{"compound": "amorphous In-Ga-Zn oxide (In:Ga:Zn = 2:1:2)", "system": "In atom (neighbours O at 2.04, 2.13, 2.14, 2.17 and 2.33 Å; nearest metal Ga at 3.22 Å; 5.02 Å from the defect) at an O vacancy (charge +1; the missing O was bonded to 1 In and 2 Ga; nearest metals Ga at 1.7 Å, Ga at 1.9 Å, In at 2.6 Å, Ga at 3.1 Å and Zn at 3.4 Å)", "method": "r2SCAN meta-GGA", "remark": "a learned potential made the glass; this form is never the stable one in HSE06", "s contribution to the local spin moment in the PAW sphere [electrons]": 0.002, "on-site p spin magnetisation within the PAW radius [electrons]": 0.003, "spin-up minus spin-down d occupation in the atom's PAW sphere [electrons]": 0.001}